Q: What does revPBE give for the O_i (q = 0) defect in ZnCr2O4 (space group I41/amd) (28-atom host supercell)?
A: The total spin moment m_s of the cell is 0.000 μB and the max. atomic spin moment m_s is 2.640 μB.

Q: What does PBEsol give for AlSn7Te8 (space group I4/mmm) (dopants far apart) (remark: doubtful)?
A: The total spin moment m_s of the cell is 0.243 μB, the max. atomic spin moment m_s is 0.052 μB and the pair interaction energy E_int (negative values indicate attraction) is 0.270 eV.

Task: estimate the rev-vdW-DF2 result for H5As3O10 (space group P-1).
Answer: formation energy per atom -1.15 eV/atom
In experiments on (As2O5)3(H2O)5 (phase not stated), the formation enthalpy is -4248.4 kJ/mol (298 K).

Q: What does PET-OMat-S (machine-learned potential) give for TiAlN2 (space group P3m1)?
A: The elastic tensor component C44 is 77.45 GPa, the Voigt-Reuss-Hill Poisson ratio ν_VRH is 0.282, the polycrystalline P-wave velocity is 9.306 km s⁻¹, the polycrystalline transverse sound velocity is 5.131 km s⁻¹ and the Debye temperature from elastic wave velocities is 753.5 K.

Q: What does PET-MAD-S 1.6 (machine-learned potential) give for the (11-20) ordered TlCl0.5Br0.5 surface (space group R-3m) (9.1 Å slab)?
A: The γ_surf is 0.15 J/m2.

Task: estimate the PBEsol result for Al substituting for Ga in zinc-blende GaAs (space group F-43m) (1 in 16).
Answer: calculated widest DOS gap near the Fermi level E_F 0.469 eV and calculated energy separation between the highest filled and lowest empty states 0.469 eV
As measured, undoped GaAs (cubic, F-43m) has a band gap of 1.42 eV (direct).

Task: estimate the rVV10 result for a sheet of BN (space group P-6m2) (4 layers) (remark: doubtful).
Answer: ionisation energy 5.91 eV

Task: estimate the PBEsol result for the (100) CoNi2Si6 surface (space group Immm) (7.6 Å slab).
Answer: near-Fermi-level density of states (DOS, window half-width ≈ 0.2 eV) 0.277 states/eV per atom

Task: estimate the r²SCAN+rVV10 result for a neutral La interstitial in LaB6 (space group Pm-3m) (28-atom cell, La-rich) (remark: doubtful: it includes the strain energy of another functional's geometry).
Answer: E_form 11.30 eV

Q: What does PBE give for InGa2N3 (space group R3)?
A: The a-axis length is 5.787 Å and the lattice parameter c is 16.31 Å.

Task: estimate the LDA result for W4MoS5Se5 (space group Cm).
Answer: calculated widest DOS gap near the Fermi level E_F 0.787 eV and calculated energy separation between the highest filled and lowest empty states 0.787 eV

Q: What does PBE give for the C_Si (q = 0) defect (site 1 of 3) in SiC (space group Imm2) (30-site supercell, μ_Si at the Si-rich limit)?
A: The E_form is -0.24 eV.